Calculated properties

compound, system, theory, remark, ⁶⁷Zn NQCC (C_Q) [MHz]
amorphous InGaZnO4 of low density (5.53 g/cm³), "Zn atom (bonded to 4 O at 1.94 to 2.16 Å), defect-free, quenched sample 4", HSE06 on r2SCAN geometries, such values missed their lab check; a learned potential made the glass, -23.2